KNaNb2Se4 (P-3m1) by r2SCAN+rVV10 → shear modulus 43 GPa, elastic modulus 107 GPa
Ta2MoTcNi2B4 (Pmm2, orthorhombic) by DFT-r2SCAN → shear modulus 193 GPa, elastic modulus 478 GPa
Cs3K2SnP3 (P21/c, monoclinic) by r2SCAN+rVV10 → shear modulus 13 GPa, elastic modulus 33 GPa
FeZr2(PO4)3 (R-3c) by r2SCAN+U → shear modulus 40 GPa, elastic modulus 108 GPa
Ca4CoHf6Ti5O27F (P1, triclinic) by r2SCAN+rVV10 → shear modulus 91 GPa, elastic modulus 233 GPa
Cu2Ta3NbO11 (Cc) by r2SCAN+U → shear modulus 56 GPa, elastic modulus 154 GPa
Rb2PdSnTe4 (I4/mcm, tetragonal) by r2SCAN+rVV10 → shear modulus 12 GPa, elastic modulus 29 GPa
K3Na2AlGe2S8 (P1, triclinic) by DFT-r2SCAN → shear modulus 9 GPa, elastic modulus 24 GPa
zinc blende beryllium selenide (F-43m, cubic) by r2SCAN+rVV10 → shear modulus 57 GPa, elastic modulus 139 GPa
MgBeS2 (Pca21, orthorhombic) by DFT-r2SCAN → shear modulus 36 GPa, elastic modulus 93 GPa
NaCu3Ti2O6 (C2/m, monoclinic) by r2SCAN+U → shear modulus 48 GPa, elastic modulus 128 GPa
Be3Si2O7 (P21) by DFT-r2SCAN → shear modulus 90 GPa, elastic modulus 215 GPa
Mg3Nb6O11 (P-3m1, trigonal) by DFT-r2SCAN → shear modulus 95 GPa, elastic modulus 246 GPa
PrSb3S6 (P21/m, monoclinic) by r2SCAN+rVV10 → shear modulus 19 GPa, elastic modulus 48 GPa
Ta3B2 (Cmmm, orthorhombic) by DFT-r2SCAN → shear modulus 185 GPa, elastic modulus 454 GPa
Hf2O (P-31m, trigonal) by DFT-PBEsol → shear modulus 111 GPa, elastic modulus 277 GPa